First-principles data

We ran r²SCAN on a Cd atom occupying a Cu lattice site (Cd_Cu) (site 3 of 3) in triclinic Cu5S7Si2 (P1) (1 out of 10) and found that its D(E) averaged from about 0.4 eV below to about 0.4 eV above EF is 0.371 states/eV per atom.

When a Sb atom occupying a Se lattice site (Sb_Se) in monoclinic CdHg2S2Se (C2) (1 out of 4) is calculated with MGGAC, the total spin magnetic moment of the cell is 1.029 μ_B and the largest atomic spin magnetic moment is 0.288 μ_B.

When a Rh atom occupying a Nb lattice site (Rh_Nb) in tetragonal LaNbO4 (1 out of 8) is calculated with GGA-PBEsol, the substitution energy E_sub is 9.37 eV.

When hexagonal CuMgP (P63/mmc) is calculated with GGA-PBEsol, the D(E) averaged from about 0.4 eV below to about 0.4 eV above EF is 0.124 states/eV per atom.

When a neutral Se antisite on the S site (Se_S) in rhombohedral Cd2Hg2SSe3 (R3m) (32-atom host supercell, chemical potentials taken from the elemental phases) is calculated with HSE06 (remark: doubtful: it includes the strain energy of another functional's geometry), the E_f is -0.07 eV.

When a neutral Ru-on-Ir antisite in La2RuIrP2O2 (P-4m2) (32-atom cell) is calculated with BEEF-vdW, the D(E) averaged from about 0.4 eV below to about 0.4 eV above EF is 0.156 states/eV per atom.

When orthorhombic Ge2O8SiTi (Pmmm) is calculated with rigid-ion Morse (force field), the Hill shear modulus is 147.7 GPa, the Young's modulus (Voigt–Reuss–Hill average) is 375.6 GPa, the max. Γ phonon freq. (computed cell) is 971.0 cm⁻¹, the mixing enthalpy with respect to Pmmm GeSiO4 and Pmmm GeTiO4 is 9.914 meV/atom, the Poisson's ratio νH in the Hill approximation is 0.272 and the longitudinal wave velocity of the polycrystalline aggregate is 9.571 km s⁻¹.

When orthorhombic Cl2H2MnO(100) (Pnma) (4.4 Å thick film) is calculated with HSE12, the calculated electronic band gap is 5.04 eV.